crystal, space group, theory, magnetic moment [Bohr magnetons per atom]
CrFeAc2O6, "R-3, #148", r²SCANh, 0.20